| Crystal | Case | Theory | Remark | Electronic spin-state splitting E_quartet − E_sextet [eV] |
|---|---|---|---|---|
| gaseous MoCl(NMe2)⁻ | sextet, anion of: chloro(dimethylamido)molybdenum | ωB97M-V//ωB97X-D3(BJ) | a ground state's spin is unsure | 0.03 |
| gaseous MnH(CO)3⁺ | sextet, cation of: tricarbonylhydridomanganese | ωB97M-V//ωB97X-D3(BJ) | a ground state's spin is unsure | 0.17 |
| gaseous Cr(PF3)⁻ | sextet, anion of: (trifluorophosphine)chromium | ωB97M-V//ωB97X-D3(BJ) | the quartet is spin-contaminated, so the true gap may differ much | 0.44 |
| gaseous FeOCl2⁻ | sextet, anion of: dichlorooxoiron | ωB97M-V//ωB97X-D3(BJ) | the quartet is spin-contaminated, so the true gap may differ much | 0.25 |
| gaseous MoMeF⁻ | sextet, anion of: fluoro(methyl)molybdenum | PBE0-D3(BJ)//ωB97X-D3(BJ) | a ground state's spin is unsure | 0.36 |
| gaseous MnOCl⁺ | sextet, rearranged, cation of: chlorooxomanganese | ωB97M-V//ωB97X-D3(BJ) | the quartet is spin-contaminated, so the true gap may differ much; a ground state's spin is unsure | 0.32 |
| gaseous FeBr2(CO)⁺ | sextet, cation of: dibromo(carbonyl)iron | B2GP-PLYP-D3(BJ)//ωB97X-D3(BJ) | the quartet is spin-contaminated, so the true gap may differ much | 0.54 |
| gaseous MoMe(CO) | name: carbonyl(methyl)molybdenum | ωB97M-V//ωB97X-D3(BJ) | - | 0.31 |